Formula & Symmetry & Theory & Remark & Result \\
\hline
AuNb4C2O & P-6m2 & r2SCAN meta-GGA & - & Fermi-level DOS including spin-orbit effects 0.40 per eV per atom \\
IrRu2V & Amm2 & r2SCAN meta-GGA & - & Fermi-level DOS including spin-orbit effects 0.99 per eV per atom; spin-orbit-corrected cohesive energy E_coh 6.10 eV/atom \\
SnGaCoLa2 & P4/mmm & r2SCAN meta-GGA & - & Fermi-level DOS including spin-orbit effects 0.48 per eV per atom \\
CaAg4Au & F-43m & r2SCAN meta-GGA & - & Fermi-level DOS including spin-orbit effects 0.36 per eV per atom \\
BiInAu3Sb & P21/m & r2SCAN meta-GGA & - & Fermi-level DOS including spin-orbit effects 0.36 per eV per atom \\
GaIr2LaP & P4/nmm & r2SCAN meta-GGA & - & Fermi-level DOS including spin-orbit effects 0.54 per eV per atom \\
AuPdRhTi & Pmmm & r2SCAN meta-GGA & - & Fermi-level DOS including spin-orbit effects 0.18 per eV per atom \\
NbTa2P & Cmcm & r2SCAN meta-GGA & - & Fermi-level DOS including spin-orbit effects 0.40 per eV per atom; spin-orbit-corrected cohesive energy E_coh 6.87 eV/atom \\
InAu5Cu2 & I4/mmm & r2SCAN meta-GGA & - & Fermi-level DOS including spin-orbit effects 0.30 per eV per atom \\
Ag6TeSe2 & C2/c & r2SCAN meta-GGA & - & Fermi-level DOS including spin-orbit effects 0.013 per eV per atom \\
Pt3PdV2 & Cmmm & r2SCAN meta-GGA & - & Fermi-level DOS including spin-orbit effects 0.92 per eV per atom \\
ZnNi3Hf2 & P4mm & r2SCAN meta-GGA & - & Fermi-level DOS including spin-orbit effects 0.40 per eV per atom; spin-orbit-corrected cohesive energy E_coh 4.94 eV/atom \\
Sc2MgSn & P4/mmm & r2SCAN meta-GGA & - & Fermi-level DOS including spin-orbit effects 0.56 per eV per atom \\
Sn3Pt2Y3 & P-62m & r2SCAN meta-GGA & - & Fermi-level DOS including spin-orbit effects 0.42 per eV per atom \\
Sm3Co6Sn5 & Immm & r2SCAN meta-GGA & 4f levels left out & Fermi-level DOS including spin-orbit effects 0.68 per eV per atom \\
ordered Ba0.5Sr0.5Pt2 & F-43m & r2SCAN meta-GGA & - & Fermi-level DOS including spin-orbit effects 0.64 per eV per atom \\